{"formula": "ZrMoSi", "sg": "Pnma", "case": "(100) surface, 10.4 Å film", "xc": "PBEsol", "specific surface energy [J/m^2]": 3.11}
{"formula": "(001)-oriented Ti3Zn2O surface", "sg": "P4132", "case": "t_film = 8.4 Å", "xc": "PBEsol", "specific surface energy [J/m^2]": 2.23}
{"formula": "(100)-oriented LaAg2Al2 surface", "sg": "P4/nmm", "case": "t_film = 6.6 Å", "xc": "HSEsol", "remark": "doubtful: it includes the strain energy of another functional's geometry", "specific surface energy [J/m^2]": 1.29}
{"formula": "LuPb2", "sg": "I4/mmm", "case": "(100) surface, 9.6 Å film", "xc": "r2SCAN", "specific surface energy [J/m^2]": 0.80}
{"formula": "ScNi4As2", "sg": "P42/mnm", "case": "(001) surface, 5.6 Å film", "xc": "PBEsol", "specific surface energy [J/m^2]": 1.86}
{"formula": "(100)-oriented Sc4SbTe3 surface", "sg": "I4/mmm", "case": "t_film = 5.8 Å", "xc": "HSE06", "remark": "doubtful: it includes the strain energy of another functional's geometry", "specific surface energy [J/m^2]": 0.30}
{"formula": "(10-10)-oriented YRh2Sn surface", "sg": "P63/mmc", "case": "t_film = 11.5 Å", "xc": "r2SCAN", "specific surface energy [J/m^2]": 1.71}
{"formula": "(100)-oriented AgAl surface", "sg": "C2/m", "case": "t_film = 4.1 Å", "xc": "vdW-DF-C09", "remark": "doubtful: it includes the strain energy of another functional's geometry", "specific surface energy [J/m^2]": 1.44}
{"formula": "(100)-oriented InGaBSb3 surface", "sg": "Imm2", "case": "t_film = 4.1 Å", "xc": "HSE06", "remark": "doubtful: it includes the strain energy of another functional's geometry", "specific surface energy [J/m^2]": 0.40}
{"formula": "(11-20)-oriented LiNbO3-type LiReO3 surface", "case": "t_film = 7.6 Å", "xc": "PET-OMat-S (machine-learned potential)", "specific surface energy [J/m^2]": 1.14}
{"formula": "(001)-oriented SrPd4Si2 surface", "sg": "P42/mnm", "case": "t_film = 9.4 Å", "xc": "PBEsol", "specific surface energy [J/m^2]": 1.55}
{"formula": "(11-20)-oriented SnGe4Se4Te surface", "sg": "R3m", "case": "t_film = 8.0 Å", "xc": "PET-MAD-S 1.6 (machine-learned potential)", "specific surface energy [J/m^2]": 0.29}
{"formula": "(010)-oriented In2Al3P4Sb surface", "sg": "Cm", "case": "t_film = 6.1 Å", "xc": "PBEsol", "specific surface energy [J/m^2]": 0.78}
{"formula": "(100)-oriented CeCoGe3 surface", "sg": "I4mm", "case": "t_film = 4.3 Å", "xc": "r2SCAN", "specific surface energy [J/m^2]": 1.15}
{"formula": "(110)-oriented IrRh3 surface", "sg": "Pmmm", "case": "t_film = 8.8 Å", "xc": "r2SCAN", "specific surface energy [J/m^2]": 2.35}
{"formula": "(100)-oriented ordered W0.5Mo0.5 surface", "sg": "P4/nmm", "case": "t_film = 6.7 Å", "xc": "MACE-MPA-0 (machine-learned potential)", "specific surface energy [J/m^2]": 3.03}